Simulation summary

Be2SiS4 (space group P-42m), temperature: 300; r2SCAN+rVV10; lattice thermal conductivity along c at 300 K by the Boltzmann equation in r2SCAN: 14.55 W/(m K)
LiCa7Y2BiS4F16 (space group Cmcm); DFT-HSE06; theoretical band gap: 1.04 eV
Ba2HgF6 (space group P21/c), gap: G0W0; the Bethe-Salpeter equation (on r2SCAN's bands); binding energy of the lowest singlet exciton by the Bethe-Salpeter equation: 1.581 eV; height of the first bright exciton above the lowest singlet: 191 meV; separation of the lowest singlet from the first that isn't dark: 28 meV; total oscillator strength of the first bright exciton: 0.14 per nm³; best-polarised oscillator strength of the first bright exciton: 0.4 per nm³; height of the lowest singlet exciton above the lowest triplet: 1303.8 meV
CaSi2Se2 (space group P-3m1); r2SCAN+rVV10; net magnetic moment: 0.00 μB per atom
zircon-type scandium arsenate (space group I41/amd), (100) face; DFT-r2SCAN; surface energy: 0.69 J/m²
La2W3O12 (lanthanum(III) tungstate) (space group Pbcn); r2SCAN0; theoretical least direct gap: 7.48 eV; density: 4.19 g/cm³; energy above competing phases: 45 meV/atom [experiment: La2W3O12 (C2/c): density = 6570 kg/m³]
Ag3Hg (space group Pm-3m), (110) surface; DFT-r2SCAN; surface energy: 0.87 J/m²
SeOClF (space group Pca21); r2SCAN+D4; volume: 20.3 Å³ per atom